optB86b-vdW predicts that a neutral Ge vacancy (site 4 of 5) in Si6CGe5 in P3m1 (36-atom cell) has a density of states N(E) averaged over approximately E_F ± 0.4 eV of 0.228 states/eV per atom. GGA-PBE predicts that gallium-site tin (Sn(Ga)) in In2GaTe3 in P-3m1, no. 164 (1-in-4 replacement) has a density of states N(E) averaged over approximately E_F ± 0.4 eV of 0.465 states/eV per atom. GGA-PBEsol gives Te substituting for Cl in Sr3Fe2O5Cl2 in I4/mmm (12.5% Te) (remark: not the ground state) a density of states N(E) averaged over approximately E_F ± 0.4 eV of 0.324 states/eV per atom, an electron spin polarization in an energy window around E_F of -26.39 %, a net μ_spin per cell of 28.14 μ_B and a maximum local spin moment of 2.878 μ_B. GGA-PBE gives tin-site arsenic (As(Sn)) (next to 2 Ge and 2 Sn) in Sn2GeSi in Pmm2, no. 25 (with 25% arsenic) a density of states N(E) averaged over approximately E_F ± 0.4 eV of 0.333 states/eV per atom. GGA-PBEsol gives Cu substituting for Zn in CsCl-type LaZn in Pm-3m (1 in 16) a density of states N(E) averaged over approximately E_F ± 0.4 eV of 0.930 states/eV per atom. GGA-PBEsol gives the neutral sulfur self-interstitial (S(i)) in NiAs-type TiS (supercell size: 36 atoms) a density of states N(E) averaged over approximately E_F ± 0.4 eV of 0.592 states/eV per atom. PBE+D4 predicts that a neutral vacancy on the tellurium sublattice (V(Te)) (site 4 of 6) in BiSb3Te6 in Cm, no. 8 (supercell size: 30 atoms) (remark: doubtful: the average over energy may be far from the value at the Fermi level itself, and can even change the other way) has a density of states N(E) averaged over approximately E_F ± 0.4 eV of 0.277 states/eV per atom. r²SCAN predicts that Cd substituting for Pd (site 1 of 3) in α-MgPd3 in I4/mmm (4.17% Cd) (remark: doubtful) has a density of states N(E) averaged over approximately E_F ± 0.4 eV of 0.574 states/eV per atom. GGA-PBEsol predicts that FeW3Co2Ni2 in Cmm2, no. 35 has a density of states N(E) averaged over approximately E_F ± 0.4 eV of 0.893 states/eV per atom, an electron spin polarization in an energy window around E_F of 0.08 %, a maximum local spin moment of 1.871 μ_B and an energy of mixing ΔE_mix (reference states: W2CoNi and Fe2CoNi, both in space group Pmmm) of 6.415 meV per atom. rev-vdW-DF2 predicts that HfTaNbC3 in P3m1, no. 156 has a density of states N(E) averaged over approximately E_F ± 0.4 eV of 0.295 states/eV per atom. r²SCAN gives tungsten-site tantalum (Ta(W)) (site 2 of 2) in WN in P63/mmc, no. 194 (1-in-16 replacement) a density of states N(E) averaged over approximately E_F ± 0.4 eV of 0.307 states/eV per atom. GGA-PBEsol predicts that zeta′-Au5Sn (remark: doubtful) has a density of states N(E) averaged over approximately E_F ± 0.4 eV of 0.252 states/eV per atom. GGA-PBEsol predicts that nitrogen-site carbon (C(N)) in CaN2 in I4/mmm, no. 139 (with 25% carbon) has a density of states N(E) averaged over approximately E_F ± 0.4 eV of 0.352 states/eV per atom. GGA-PBEsol gives nitrogen-site sulfur (S(N)) in TaNbVN3 in P-6, no. 174 (with 11.1% sulfur) a density of states N(E) averaged over approximately E_F ± 0.4 eV of 0.347 states/eV per atom. DFT-LDA gives Ir4C in Pm-3m, no. 221 a density of states N(E) averaged over approximately E_F ± 0.4 eV of 1.109 states/eV per atom. GGA-PBE predicts that C14 ZrMn2 in P63/mmc, no. 194 has a density of states N(E) averaged over approximately E_F ± 0.4 eV of 1.256 states/eV per atom, an electron spin polarization in an energy window around E_F of 14.28 % and a maximum local spin moment of 1.042 μ_B. r²SCAN predicts that HfTaNb4N6 in Pm, no. 6 has a density of states N(E) averaged over approximately E_F ± 0.4 eV of 0.272 states/eV per atom. GGA-PBEsol gives tin-site lead (Pb(Sn)) in Cu3Sn in P63/mmc, no. 194 (with 25% lead) a density of states N(E) averaged over approximately E_F ± 0.4 eV of 0.285 states/eV per atom. DFT-LDA gives Nb4S3Se4Te in Cm, no. 8 a density of states N(E) averaged over approximately E_F ± 0.4 eV of 0.726 states/eV per atom. GGA-PBE predicts that Au2In3Sn in R3m, no. 160 has a density of states N(E) averaged over approximately E_F ± 0.4 eV of 0.367 states/eV per atom. r²SCAN predicts that a neutral vacancy on the carbon sublattice (V(C)) (next to 3 Nb and 3 Ta) in Ta2NbC3 in P-3m1, no. 164 (supercell size: 24 atoms) has a density of states N(E) averaged over approximately E_F ± 0.4 eV of 0.348 states/eV per atom. GGA-PBE gives a neutral hydrogen interstitial defect (H(i)) in RuBr3 in P63/mcm, no. 193 (supercell size: 24 atoms) (remark: doubtful) a density of states N(E) averaged over approximately E_F ± 0.4 eV of 0.482 states/eV per atom. rSCAN gives ZrNb2Mo3C6 in P2/m, no. 10 a density of states N(E) averaged over approximately E_F ± 0.4 eV of 0.409 states/eV per atom. r²SCAN predicts that a neutral Hf-on-Zr antisite in HfZrN2 in R-3m (28-atom cell) has a density of states N(E) averaged over approximately E_F ± 0.4 eV of 0.307 states/eV per atom.